DFT results

| crystal | space group | case | method | remark | result |
|---|---|---|---|---|---|
| Ni7PtSn8 | P-3m1 | - | WC | - | density of states within about 0.4 eV of the Fermi level 0.465 states/eV per atom |
| Ta3Pb3C4Ge2 | Pmm2, No. 25 | - | PBEsol | - | density of states within about 0.4 eV of the Fermi level 0.547 states/eV per atom |
| BaMn2Ge2 | I4/mmm, No. 139 | ISPIN = 1 | PBEsol | - | density of states within about 0.4 eV of the Fermi level 1.548 states/eV per atom; energy relative to the ferromagnetic start 400.4 meV per Mn atom |
| Ti2TaAlIr4Pt8 | Fmm2, No. 42 | - | r²SCAN | - | density of states within about 0.4 eV of the Fermi level 0.459 states/eV per atom |
| Nb3GeO6 | P6_322, No. 182 | under biaxial strain of +0.8% in the (0001) plane | r²SCAN | - | density of states within about 0.4 eV of the Fermi level 0.446 states/eV per atom; energy relative to the unstrained cell 2.161 meV/atom; mean in-plane stress, positive in tension 3.541 GPa |
| C9Si7 | P3m1 | - | LAK | - | density of states within about 0.4 eV of the Fermi level 0.142 states/eV per atom |
| WSe2 | Pmn21 | at 8 GPa | r2SCAN+rVV10 | - | density of states within about 0.4 eV of the Fermi level 0.249 states/eV per atom; enthalpy relative to the P-6m2 structure 13.60 meV/atom |
| TiV2AlC2 | P63/mmc | - | r²SCAN | - | density of states within about 0.4 eV of the Fermi level 0.417 states/eV per atom; shear modulus (Hill average) 148.7 GPa; Young's modulus (Hill average) 357.4 GPa; elastic constant C11 391.6 GPa; elastic constant C12 101.0 GPa; elastic constant C13 112.5 GPa |
| InCuO | P2_1/m, No. 11 | under an applied pressure of 4.5 GPa | r²SCAN | - | density of states within about 0.4 eV of the Fermi level 0.142 states/eV per atom |
| Cu4Al | P2_13, No. 198 | under biaxial strain of +3% in the (001) plane | PBEsol | - | density of states within about 0.4 eV of the Fermi level 0.285 states/eV per atom; mean in-plane stress, positive in tension 4.199 GPa |
| Ni2AuIn | P4_2/mmc, No. 131 | - | PBEsol | - | density of states within about 0.4 eV of the Fermi level 0.645 states/eV per atom; energy relative to the Fm-3m order 42.69 meV/atom |
| Be4CdSnS6 | P2/m, No. 10 | - | PBEsol | - | density of states within about 0.4 eV of the Fermi level 0.053 states/eV per atom; shear modulus (Hill average) 44.49 GPa; Young's modulus (Hill average) 114.4 GPa; Poisson's ratio (Hill average) 0.286; longitudinal speed of sound in a polycrystal 5.909 km/s; transverse speed of sound in a polycrystal 3.236 km/s |
| HfVSe4 | P2_1/m, No. 11 | antiferromagnetic order between adjacent (010) planes | rev-vdW-DF2 | - | density of states within about 0.4 eV of the Fermi level 0.573 states/eV per atom; largest spin moment on one atom 0.000 μB; energy relative to the ferromagnetic start 56.39 meV per V atom |
| Bi2SbS4 | Imma, No. 74 | - | LDA | doubtful: it relaxed to a cell whose proportions differ from the given one's by over 8% | density of states within about 0.4 eV of the Fermi level 0.339 states/eV per atom |
| Ca2Ni6Cu3Ag | Imm2, No. 44 | [001] axis strained uniaxially by +0.75% | r²SCAN | - | density of states within about 0.4 eV of the Fermi level 0.943 states/eV per atom; energy relative to the unstrained cell 0.340 meV/atom; uniaxial stress, positive in tension 1.054 GPa |
| Pt5Ti2Al7 | Cmmm, No. 65 | same cell size and shape as Pt5Cu2Al7 | BEEF-vdW | - | density of states within about 0.4 eV of the Fermi level 0.578 states/eV per atom |
| Ge6S5 | C2/m, No. 12 | - | PBEsol | - | density of states within about 0.4 eV of the Fermi level 0.312 states/eV per atom |
| Nb2MoReSe8 | P3m1, No. 156 | under biaxial strain of -3% in the (0001) plane | GFN1-xTB (tight binding) | doubtful: it relaxed to a cell whose proportions differ from the given one's by over 8% | density of states within about 0.4 eV of the Fermi level 0.768 states/eV per atom; energy relative to the unstrained cell 11.57 meV/atom; mean in-plane stress, positive in tension -3.336 GPa |
| Ba4Zn6AlTlSn8 | I-42m, No. 121 | - | HSE06 | doubtful | density of states within about 0.4 eV of the Fermi level 0.211 states/eV per atom |
| VMnPt4Al2 | P4mm, No. 99 | [100]–[001] shear strain: +0.75% | PBEsol | - | density of states within about 0.4 eV of the Fermi level 0.685 states/eV per atom; largest spin moment on one atom 3.601 μB; energy relative to the unstrained cell 0.224 meV/atom; shear stress 0.679 GPa |
| Zr3Ni4Ge2Si2 | Immm, No. 71 | - | LDA | - | density of states within about 0.4 eV of the Fermi level 0.414 states/eV per atom |
| Ag12Sn2BiAs | I4/mmm | - | optB88-vdW | - | density of states within about 0.4 eV of the Fermi level 0.288 states/eV per atom |
| Co5Cu2Ti7 | P4/mmm, No. 123 | - | r²SCAN | - | density of states within about 0.4 eV of the Fermi level 1.125 states/eV per atom |
| MnFeCo4Ga2 | R-3m, No. 166 | R-3m-ordered, unlike-pair fraction 100% | PBEsol | - | density of states within about 0.4 eV of the Fermi level 0.541 states/eV per atom; spin polarisation near the Fermi level 33.36 %; largest spin moment on one atom 2.755 μB |